When Bi substituting for Mo in Mo2GaC MAX phase [P63/mmc] (1 in 16) is calculated with HSE06, the substitution energy is 4.7 eV.
We ran HSE06 on a neutral vacant tantalum site (Va_Ta) in MoW2Ta [Fm-3m, cubic] (supercell size: 32 atoms) and found that its near-Fermi-level density of states (DOS, window half-width ≈ 0.4 eV) is 0.457 states/eV per atom.
When the (010) Al5PAsSb3 surface [Imm2, orthorhombic] (8.4 Å thick film) is calculated with HSE06, the average distance from each atom to its closest neighbor is 2.519 Å, the extent of the slab's atomic coordinates along the surface normal is 7.348 Å and the separation of the closest pair of atoms is 2.341 Å.
When the (110) Zr6C3O2 surface [C2/m, monoclinic] (9.4 Å thick film) is calculated with LDA, the work function Φ is 2.7 eV.
When sulfur on the oxygen site (S_O) (site 7 of 8) in TiHfGe2O8 [Pm, monoclinic] (1/32 substitution) is calculated with DD-PBE0 (remark: doubtful: the cells may differ in a second way, such as a distortion that only some of them made, so their differences needn't come from the stated change), the computed width of the largest electronic gap close to EF is 3.673 eV and the computed electronic gap between occupied and empty levels is 3.673 eV.
When Ca2Pt3AuGe4 [P-4m2] is calculated with r2SCAN, the a-axis length is 4.369 Å and the unit-cell edge length c is 10.06 Å.
When the (110) SnBeSb2 surface [I-42d, tetragonal] (14.9 Å thick film) is calculated with r2SCAN (remark: doubtful: the gap is so narrow that the bands may be crossed or inverted), the computed bandgap is 0.1 eV.
We ran HSE06 on the (11-20) VTi2ZrN4 surface [R-3m, rhombohedral] (4.5 Å thick film) and found that its near-Fermi-level density of states (DOS, window half-width ≈ 0.2 eV) is 0.326 states/eV per atom.
When a neutral nickel-on-palladium antisite (Ni_Pd) in Ni4PdSc [F-43m, cubic] (supercell size: 24 atoms) is calculated with TM, the near-Fermi-level density of states (DOS, window half-width ≈ 0.4 eV) is 1.340 states/eV per atom.
We ran LDA on the (001) cubic Zr2C surface [Fd-3m, cubic] (4.7 Å thick film) (remark: doubtful: the gap is so narrow that the bands may be crossed or inverted) and found that its computed bandgap is 0.0 eV.
When a neutral vacant palladium site (Va_Pd) in Al3PdCo2 [P4/mmm, tetragonal] (supercell size: 24 atoms) is calculated with r2SCAN (remark: doubtful: the result may have an error that comes from the set-up or the analysis), the mean outward displacement of first-shell atoms from the defect site is -0.017 Å.
We ran HSE06 on the (110) PdCoTi4 surface [P4/mmm, tetragonal] (8.5 Å thick film) and found that its computed bandgap is 0.0 eV.